Computed values

monoclinic Cd2S3TeZn2 [Pm], aluminum replacing zinc (AlZn) (next to 3 S and 1 Te), 1 out of 8 by hybrid DFT (HSE06) (remark: doubtful: it includes the strain energy of another functional's geometry) -> substitution energy 0.96 eV
stannite CdCu2GeSe4 [I-42m], tin replacing germanium (SnGe), 1 out of 8 by DFT-PBEsol -> substitution energy -0.14 eV
orthorhombic BaO3Si [P2_12_12_1], chromium replacing silicon (CrSi), 1 out of 8 by DFT-PBEsol -> substitution energy 3.46 eV
rhombohedral Rb2K2CdP2 (rubidium potassium cadmium phosphide) [R-3m], strontium replacing rubidium (SrRb), 1 out of 8 by DFT (r2SCAN) -> substitution energy -0.30 eV
orthorhombic Cu2S4SiZn [Pmn2_1], palladium replacing zinc (PdZn), 1 out of 4 by DFT-PBEsol -> substitution energy 1.77 eV
monoclinic Br2F3Tl5 [C2/m], chlorine replacing fluorine (ClF) (4-fold site), 1 out of 9 by DFT-PBEsol -> substitution energy 1.38 eV
monoclinic TaTe4 (tantalum telluride) [C2/c], scandium replacing tantalum (ScTa), 1 out of 6 by DFT (r2SCAN) (remark: doubtful) -> substitution energy -2.19 eV
tetragonal CdCu2GeTe4 [I-42m], lutetium replacing cadmium (LuCd), 1 out of 4 by DFT-PBEsol -> substitution energy -0.90 eV